Q: What does r2SCAN give for an O atom (bonded to 4 Zn; 3.45 Å from the defect) at an O vacancy (charge +2; the missing O was bonded to 2 In and 2 Zn; nearest metals In at 2.3 Å, In at 2.6 Å, Zn at 2.7 Å, Zn at 3.0 Å and Zn at 3.1 Å) in amorphous In-Ga-Zn oxide (In:Ga:Zn = 2:1:3) (remark: such values missed their lab check; a learned potential made the glass)?
A: The ¹⁷O quadrupolar coupling constant C_Q is 2.32 MHz and the quadrupolar asymmetry is 0.51.

Task: estimate the HSE06 on r2SCAN geometries result for an O atom (bonded to 1 In and 2 Ga; 2.23 Å from the defect) at an O vacancy with one H 2.7 Å away (charge -1; as H on metal; the missing O was bonded to 1 In and 2 Ga; the metals nearest to the vacant site are Ga at 0.8 Å, In at 2.3 Å, Ga at 2.8 Å, Ga at 3.2 Å and Ga at 3.5 Å) in amorphous In-Ga oxide (In:Ga = 1:2) (remark: such values missed their lab check; a learned potential made the glass; metals trap two of the electrons, and in HSE06 such forms are almost never as stable as charge +1).
Answer: ¹⁷O quadrupolar coupling constant C_Q 5.75 MHz

Q: What does LAK on r2SCAN geometries give for an O atom (bonded to 3 Ga; 3.07 Å from the defect) at an O vacancy holding one H (charge -1; as H on metal; the missing O was bonded to 1 In and 2 Ga; nearest metals In at 1.8 Å, Ga at 2.0 Å, Ga at 2.2 Å, Ga at 3.3 Å and Ga at 3.5 Å) in amorphous In-Ga oxide (In:Ga = 1:5) (remark: such values missed their lab check; a learned potential made the glass; metals trap two of the electrons, and in HSE06 such forms are almost never as stable as charge +1)?
A: The ¹⁷O quadrupolar coupling constant C_Q is 4.77 MHz.

Q: What does HSE06 on r2SCAN geometries give for an O atom (bonded to 2 Ga and 1 Zn at 1.84 to 1.96 Å) (the lower in coupling of 2 such) in amorphous gallium-zinc oxide (2:1 Ga:Zn) (defect-free, melt-quenched sample 8) (remark: such values missed their lab check; a learned potential made the glass)?
A: The ¹⁷O quadrupolar coupling constant C_Q is 2.67 MHz.